{"compound": "SiH₂(ads) on W(110)", "method": "rev-vdW-DF2", "shortest Si–W bond length between adsorbate and surface [Å]": 2.47, "shortest H–W bond length between adsorbate and surface [Å]": 1.83, "d_max(Si-H) within the adsorbate [Å]": 1.74}